| Compound | System | Method | Remark | Thermodynamic transition level ε(+1/-1) relative to the β-Ga<sub>2</sub>O<sub>3</sub> VBM [eV] |
|---|---|---|---|---|
| interstitial H near the interface of amorphous Al2O3 on β-Ga2O3(-201) | distance to interface 2 = 1.1 Å, in a-Al<sub>2</sub>O<sub>3</sub>, CN(O) = 1 at q = +1, CN(Ga) = 1 at q = -1 | r2SCAN meta-GGA | one site in one model; the same calculation in HSE06 missed its lab check | 3.00 |